[r²SCAN + SOC] 4H-AlN (space group P63mc), n-type carriers: peak thermoelectric power factor per relaxation time at 300 K = 8.3 ×10¹⁰ W/(m K² s), peak thermoelectric power factor per relaxation time at 600 K = 26 ×10¹⁰ W/(m K² s), peak thermoelectric power factor per relaxation time at 900 K = 51 ×10¹⁰ W/(m K² s)
[r²SCAN+U] FeV(P2O7)2 (space group P1): volume per atom = 12.8 Å³/atom
[DFT-r2SCAN] Y2MgZrO6 (space group P21/c): frequency of the highest phonon mode = 696 cm^-1, maximum longitudinal phonon frequency at the Gamma point = 695 cm^-1, phonon band centre = 340 cm^-1, Debye temperature ΘD based on the mean phonon frequency ⟨ω⟩ = 652 K, widest phononic band gap = 0 cm^-1, zero-point energy = 63.2 meV per atom
[DFT-r2SCAN] chlorspodiosite (Ca2(PO4)Cl), temp. 600 K: κL,a = 1.4 W/m·K, lattice thermal conductivity along [010] = 2.2 W/m·K, LTC along the c-axis = 1.5 W/m·K
[DFT-r2SCAN] LiScO2 (space group I41/amd), temp. 300 K: wavenumber below which modes carry 50% of the heat in a polycrystal with 100 nm grains = 132 cm^-1, wavenumber below which modes carry 90% of the heat in a polycrystal with 100 nm grains = 446 cm^-1
[DFT-r2SCAN] Nb5Al2C3 (space group R-3m): ΔHf = -0.62 eV/atom
[r²SCAN+rVV10] KDyS2 (space group R-3m) (remark: without LO-TO splitting): ω_max(Γ) = 280 cm^-1
[r²SCAN + SOC] C8H4O4Sn (space group C2), holes (remark: The holes are so heavy that they may hop rather than move in bands, which the calculation assumes): Seebeck coefficient (1e+18 cm⁻³ doping, 600 K) = 754 μV K⁻¹, Seebeck coefficient (1e+19 cm⁻³ doping, 600 K) = 556 μV K⁻¹, Seebeck coefficient (1e+20 cm⁻³ doping, 600 K) = 356 μV K⁻¹, Seebeck coefficient (1e+21 cm⁻³ doping, 600 K) = 148 μV K⁻¹
[HSE06 + SOC] Pb3O4 (space group Pbam), p-type conduction: Seebeck coefficient (1e+18 cm⁻³ doping, 300 K) = 412 μV K⁻¹, Seebeck coefficient (1e+19 cm⁻³ doping, 300 K) = 220 μV K⁻¹, Seebeck coefficient (1e+20 cm⁻³ doping, 300 K) = 73 μV K⁻¹, Seebeck coefficient (1e+21 cm⁻³ doping, 300 K) = 31 μV K⁻¹
[HSE06 + SOC] Hg2CdTe3 (space group Cc), p-type conduction: peak thermoelectric power factor per relaxation time at 300 K = 4.6 ×10¹⁰ W/(m K² s), peak thermoelectric power factor per relaxation time at 600 K = 13 ×10¹⁰ W/(m K² s), peak thermoelectric power factor per relaxation time at 900 K = 25 ×10¹⁰ W/(m K² s)
[DFT-r2SCAN] Mg2Pd3O8 (space group C2/m): hole Fröhlich parameter αh = 1.37, Eb (hole polaron) = 92 meV, hole-polaron mass m_pol = 3.4 mₑ, average LO phonon energy = 66 meV
[HSE06 + SOC] BaMg5Si3 (space group Cmcm): relaxation-time-normalized electrical conductivity of the undoped crystal parallel to the a axis at 300 K = 0.49 ×10¹⁸ per Ω m s, relaxation-time-normalized electrical conductivity of the undoped crystal parallel to the a axis at 600 K = 3.3 ×10¹⁸ per Ω m s, relaxation-time-normalized electrical conductivity of the undoped crystal parallel to the a axis at 900 K = 9.0 ×10¹⁸ per Ω m s, intrinsic σ/τ along b at 300 K = 1.1 ×10¹⁸ per Ω m s, intrinsic σ/τ along b at 600 K = 5.4 ×10¹⁸ per Ω m s, intrinsic σ/τ along b at 900 K = 11 ×10¹⁸ per Ω m s